{"formula": "Sr5Mo2N7", "sg": "P-1", "xc": "r2SCAN", "electron band mass [m₀]": 1.80}
{"formula": "KTlCu2Br4", "sg": "I222", "xc": "r2SCAN+rVV10", "electron band mass [m₀]": 2.70}
{"formula": "RbTbCdBr6", "sg": "P-31c", "xc": "r2SCAN+rVV10", "electron band mass [m₀]": 0.93}
{"formula": "CsNd2Ag3Te5", "sg": "Cmcm", "xc": "r2SCAN+rVV10", "electron band mass [m₀]": 0.52}
{"formula": "K2O2", "sg": "Cmce", "xc": "r2SCAN", "electron band mass [m₀]": 1.10}
{"formula": "SrV4O9", "sg": "P4/n", "xc": "r2SCAN+U", "electron band mass [m₀]": 8.90}
{"formula": "K3NpPu3Se8", "sg": "R-3m", "xc": "r2SCAN+rVV10", "electron band mass [m₀]": 3.90}
{"formula": "Mg2FeO2(BO3) ludwigite", "xc": "r2SCAN+U", "electron band mass [m₀]": 2.60}
{"formula": "Ca3Al2N4", "sg": "P212121", "xc": "r2SCAN", "electron band mass [m₀]": 0.40}
{"formula": "ordered RaTe0.5S0.5", "sg": "R-3m", "xc": "r2SCAN+rVV10", "electron band mass [m₀]": 0.43}
{"formula": "Ba4VN4", "sg": "P-1", "xc": "r2SCAN", "electron band mass [m₀]": 0.80}
{"formula": "RbLi2BiI6", "sg": "R-3", "xc": "r2SCAN+rVV10", "electron band mass [m₀]": 2.90}
{"formula": "CeBr3Cl", "sg": "Imma", "xc": "r2SCAN+rVV10", "electron band mass [m₀]": 13.00}
{"formula": "C13H17N7O", "sg": "P-1", "xc": "r2SCAN+rVV10", "electron band mass [m₀]": 8.00}
{"formula": "TlBr5", "sg": "Cm", "xc": "r2SCAN+rVV10", "electron band mass [m₀]": 1.40}
{"formula": "CrIrSbO6", "sg": "P42nm", "xc": "r2SCAN+U", "electron band mass [m₀]": 6.00}